First-principles data

Calculations on gaseous SnF2Cl (name: chlorodifluorotin) with binary-encounter-Bethe (BEB) theory on G0W0 levels//ωB97X-D3(BJ) (remark: not checked against measurements) yield an electron energy at the ionization cross section maximum of 84 eV. With HISS, we obtain for interstitial oxygen near the 4H-SiC(11-20)/SiO2 interface (0.0 Å inside a-SiO2 from interface 1, Si coordination number 3 (q = +2) and 2 (q = -2)) (remark: one site in one model; includes a wider rearrangement of the stack; the defect moves or rebonds away from this site; its depth differs with its charge; the same calculation in HSE06 missed its lab check) a +2/0 CTL referenced to the 4H-SiC VBM of 1.22 eV. With ωB97M-V/SMD//B3LYP-D4, we obtain for the Al(OH)F(H2O)-NHAl(OH)2(H2O) cluster model of AlN at the first transition state of aluminum–nitrogen bond scission by HF2⁻ in water (3 further explicit waters, etchant at 1 mol/L, a path on which the metal first binds the new group; at this point: Al-F forms and H transfer) a Wiberg bond order between the central Al and the leaving N of 0.44, a q_IAO(central Al) of 1.53 e, a charge of the departing N atom in the intrinsic atomic orbital basis of -1.06 e and an Al-F Wiberg bond order (forming bond) of 0.12. With HSE06, we obtain for an O vacancy next to 2 substitutional N on 2 neighboring O sites, near the interface of amorphous HfO2 on amorphous In2O3 (2.0 Å into the a-HfO2 from interface 1) (remark: one site in one model; a lower state of another sort isn't counted; a lower structure may be missing; the defect moves or rebonds away from this site; a nearby site is lower; an unsure charge correction; not checked against measurements) a defect passivation energy versus isolated N2 and O2 molecules, negative if exothermic, E_F at mid-gap of amorphous In2O3 of 4.71 eV. Calculations on Mg segregant at the Σ11 (332)[1-10] STGB in fcc Al (replacing Al at the most open boundary site, coverage of one solute atom per 1.12 nm²) with r²SCAN (remark: this method missed its lab check) yield an impurity segregation energy with respect to the substitutional position in bulk Al (negative = attractive) of -0.25 eV. Calculations on N2 O1 Si2 (space group Cmc21) (sinoite structure, axes c < b < a, uniaxial tension along [010], other stresses relaxed) with r²SCAN yield a strain perpendicular to both the pulling direction and [100] at 15% axial extension of -2.6 %, a strain perpendicular to both the pulling direction and [100] at 17.5% axial extension of -3.3 %, a strain perpendicular to both the pulling direction and [100] at 20% axial extension of -4.0 %, a strain perpendicular to both the pulling direction and [100] at 22.5% axial extension of -4.7 %, a strain perpendicular to both the pulling direction and [100] at 25% axial extension of -5.4 % and a strain perpendicular to both the pulling direction and [100] at 27.5% axial extension of -6.2 %. Calculations on the band of the O-H stretch of weakly hydrogen-bonded OH bonded to Si (the higher in wavenumber of 2 such; 3 modes per cell) at the reacting site before the step O-HfCl3* + Me2NNH2 → O-HfCl2(NHNMe2)* + HCl (earlier: HfCl4 binds at O-H and loses Cl as HCl) on α-cristobalite SiO2(101) with 4.9 single silanols per nm² (1.6 nm² cell) with r2SCAN+rVV10 yield a bond length averaged over the stretching bonds of 0.964 Å, a bond-projected interatomic force constant in Cartesian coordinates of 49.0 eV/Å² and a d(H···Cl/O) of 2.52 Å. Calculations on an ordered alloy with C on 1 of 8 Al sites in AlN (space group P63mc) (wurtzite structure, neutral Al7CN8 cell of symmetry Cm, in tension along [0001], other stresses relaxed) with r²SCAN (remark: the cell distorts with no load, and only one orientation of that was followed) yield a strain perpendicular to both the pulling direction and [-12-10] at 1% axial extension of -0.2 %, a strain perpendicular to both the pulling direction and [-12-10] at 2.5% axial extension of -0.6 %, a strain perpendicular to both the pulling direction and [-12-10] at 5% axial extension of -1.0 %, a strain perpendicular to both the pulling direction and [-12-10] at 7.5% axial extension of -1.4 %, a strain perpendicular to both the pulling direction and [-12-10] at 10% axial extension of -1.7 % and a strain perpendicular to both the pulling direction and [-12-10] at 12.5% axial extension of -1.8 %. With r2SCAN+rVV10, we obtain for single Zr atom on free-standing monolayer 1H-MoSe2 with a V_MoSe6 vacancy complex (one Mo and its six Se neighbours missing) (remark: not checked against measurements; the empty opening is metastable; a trap on the path costs more to leave; leaving the opening costs more) an E_b for penetration through the sheet, from the landing site of 0.00 eV. Calculations on the band of the in-plane vibration of H bonded to three Rh (the higher in wavenumber of 2 such; 2 modes per cell) at the reacting site after the step H2 → H* + H* (H2 dissociates at a bond to H) on clean (111) surface of rhodium (cell area 1.0 nm²) with rev-vdW-DF2 (remark: not checked against measurements; the product may have lower forms) yield an IR intensity per cell with the field normal to the surface of 0.1 km/mol. With r2SCAN+rVV10, we obtain for a single Sb adatom on monolayer WS2 (remark: not checked against measurements) an energy change on adsorbing an isolated atom on the surface (negative if bound) of -0.235 eV. Calculations on Bi on Os's site at the I2 stacking fault on (0001) in Os (space group P63/mmc) with r²SCAN yield a Bader charge on Bi at the site closest to the fault plane of 0.55 e, a nearest-neighbor distance of Bi on the site nearest the fault plane of 2.814 Å, a Bader charge of Bi far from the fault of 0.62 e, a d_NN(Bi) far from the fault of 2.77 Å and a V_rel (far from the fault) of 8.2 Å^3. Calculations on the reaction Si-O + HF → Si-F + H-O of one molecule with one Si-O bond in glassy Na2Si2O5 (for one representative 1.67 Å Si–O bond, attacked Si coordinated by 4 O, leaving O by 2 Si, Si–O–Si angle 128°) with r2SCAN on r2SCAN+rVV10 geometries (remark: the same calculation in r2SCAN+rVV10 missed its lab check on reaction energies; a learned potential made the glass; other bonds change too; the search is unsure in glasses with a metal) yield an overall reaction energy from the free gas molecule and guest-free glass to the product (negative if downhill) of -0.25 eV. With r2SCAN with HSE06 band edges, we obtain for Pb incorporated on the Be sublattice in wurtzite BeO (growth conditions chosen to minimise the dopant's formation energy, chemical potentials of 0 eV (Pb) and -3.46 eV (Be) referenced to the elements) (remark: not converged with the cell's size; not checked against measurements) a formation energy at the VBM for charge state +1 of 3.13 eV, a formation energy at the VBM for charge state 0 of 6.90 eV, a formation energy at the VBM for charge state -1 of 14.97 eV, a formation energy at the VBM for charge state -2 of 23.36 eV and a midgap formation energy of 6.90 eV. With HSE06 on r2SCAN geometries, we obtain for a Zn atom (bonded to 4 O at 1.97 to 2.02 Å) in In-Zn-O in the amorphous phase (In:Zn at. ratio 1:3) (non-defective cell, melt-quench realization 7) (remark: such values missed their lab check; a learned potential made the glass; the sign means little, as η is near 1) a ⁶⁷Zn quadrupolar coupling constant C_Q of -12.2 MHz. With TASK, we obtain for a Si vacancy with added H near the interface of HfO2/SiO2 on Si(001) (d = 3.0 Å into Si, interface 1: upper Si(001)/SiO2) (remark: one site in one model; shallow levels aren't counted) a stable charge state q for E_F = E_V (Si) of 0.00 e and a q at E_F = E_CBM of Si of -1 e.